First-principles data

crystal, symmetry, system, method, density of states within about 0.4 eV of the Fermi level [states/eV per atom]
Ni2AuCuSn4, P-3m1, -, HSE03, 0.347
orthorhombic IrRh, Pmmn, -, DFT (PBEsol), 1.079
trigonal Mg3Pt2PdGa3, P31m, -, DFT (PBEsol), 0.328
tetragonal Ca5Au4In, P4/mmm, "Pt at the Au position (PtAu) (site 2 of 2), 1 in every 16 substituted", SCAN+rVV10, 0.528